Simulation summary

Formula, Case, Method, Remark, Result
chd adsorbed on Ir(111) precovered with 1.9 (EtCp) per nm², "1.61 nm² cell, chd: 1,3-cyclohexadiene", RPBE//rev-vdW-DF2, the same calculation in rev-vdW-DF2 missed its lab check on clean surfaces, adsorption energy (negative if bound) -0.33 eV
CO adsorbed on the Mo(110) surface precovered with 6.2 × 10^14 I atoms/cm², in-plane cell area 1.12 nm², RPBE//rev-vdW-DF2, the same calculation in rev-vdW-DF2 missed its lab check on clean surfaces, adsorption energy (negative if bound) -1.12 eV; change in adsorption energy from the clean surface (positive if weaker) 0.33 eV
(CH3)2NNH2/Ru(0001) precovered with hfac at a density of 1.3 nm⁻², "1.59 nm² cell, hfac: hexafluoroacetylacetonate", r2SCAN+rVV10//rev-vdW-DF2, the same calculation in rev-vdW-DF2 missed its lab check on clean surfaces, adsorption energy (negative if bound) -2.72 eV
SiCl4 on Si-terminated TaSi2(10-12) with 7.9 Cl atoms per nm² preadsorbed, in-plane cell area 1.53 nm², RPBE//rev-vdW-DF2, the same calculation in rev-vdW-DF2 missed its lab check on clean surfaces; the surface itself rearranges; the layer rearranges into a lower form than its reference; may include a further rebuilding of the surface, adsorption energy (negative if bound) 0.21 eV; change in adsorption energy from the clean surface (positive if weaker) -0.02 eV
NO adsorbed on the Rh(111) surface precovered with 6.0 × 10^14 Cl atoms/cm², in-plane cell area 1.01 nm², optB88-vdW//rev-vdW-DF2, the same calculation in rev-vdW-DF2 missed its lab check on clean surfaces, adsorption energy (negative if bound) -2.23 eV; change in adsorption energy from the clean surface (positive if weaker) 0.37 eV
Al(CH3)3 adsorbed on Al-terminated θ-CuAl2(001) precovered with 1.1 iPr-amd per nm², "1.83 nm² cell, iPr-amd: N,N'-diisopropylacetamidinate", optB88-vdW//rev-vdW-DF2, the same calculation in rev-vdW-DF2 missed its lab check on clean surfaces, adsorption energy (negative if bound) -1.09 eV
Ru(Me-amd)2(CO)2 adsorbed on Al-terminated RuAl(100) precovered with 4.3 C2H5 per nm², "1.61 nm² cell, Me-amd: N,N'-dimethylacetamidinate", optB88-vdW//rev-vdW-DF2, the same calculation in rev-vdW-DF2 missed its lab check on clean surfaces, adsorption energy (negative if bound) -1.28 eV
α-cristobalite SiO2(101) with 4.9 F per nm² and adsorbed RuO4, "adsorbed without dissociation, 0.61/nm²", ωB97M-V//r2SCAN+rVV10, not checked against measurements, adsorption energy (negative if bound) -0.36 eV
"Hf(NMe2)4 adsorbed on GaAs(110), with one OH on each top Ga and one H on each top As", "adsorbed without dissociation, 0.74/nm²", ωB97M-V//r2SCAN+rVV10, "not checked against measurements; the surface is metastable, as it has a lower form; at best metastable, as a reacted form is lower in r2SCAN+rVV10; a bond of the surface opens", adsorption energy (negative if bound) -2.03 eV
SiHCl3 adsorbed on bare Cu(100), "coverage 0.99 per nm², intact", r2SCAN+rVV10, "this method missed its lab check; at best metastable, as a reacted form is lower in r2SCAN+rVV10", adsorption energy (negative if bound) -0.60 eV
Al(CH3)2Cl adsorbed at Al/Ni-terminated NiAl(110) with 3.0 nm⁻² of pre-adsorbed Me-amd, "1.64 nm² cell, Me-amd: N,N'-dimethylacetamidinate", RPBE//rev-vdW-DF2, the same calculation in rev-vdW-DF2 missed its lab check on clean surfaces, adsorption energy (negative if bound) 0.31 eV
"MgCp2 adsorbed on GaN(0001), with OH on three in four of the top Ga atoms and H2O on the rest", "adsorbed without dissociation, 0.95/nm²", HSE06-D3//r2SCAN+rVV10, "not checked against measurements; partly dissociated, with a bond stretched by over 18%; the gap nearly closes, so it's sensitive to the cell and method; the slab has an unscreened polarization field; the surface is metastable, as it has a lower form; a bond of the surface opens", adsorption energy (negative if bound) -1.08 eV